According to GGA-PBE, zinc-blende Si0.5Ge0.5 has a bulk modulus B of 75 GPa.